formula	symmetry	theory	result
Sr2LaPt9	R-3m	r2SCAN	absolute value of the nuclear quadrupole coupling constant of lanthanum 79.9 MHz; highest pure quadrupole resonance frequency of lanthanum 17.1 MHz
intermetallic NbVCu	P2_1/m, #11	r2SCAN	absolute value of the nuclear quadrupole coupling constant of vanadium 2.95 MHz; highest pure quadrupole resonance frequency of vanadium 0.628 MHz; zz component of the Cu electric-field-gradient tensor in its principal axis system 0.35 ×10²¹ V/m²; quadrupole asymmetry parameter for copper 0.72; absolute value of the nuclear quadrupole coupling constant of copper 1.87 MHz; highest pure quadrupole resonance frequency of copper 1.01 MHz
GaAlCl4	Pnna	r2SCAN+rVV10	absolute value of the nuclear quadrupole coupling constant of aluminum 2.07 MHz; highest pure quadrupole resonance frequency of aluminum 0.608 MHz
Nb5Ge2Sb	I4/mcm, #140	r2SCAN	absolute value of the nuclear quadrupole coupling constant of antimony 106 MHz; highest pure quadrupole resonance frequency of antimony 31.8 MHz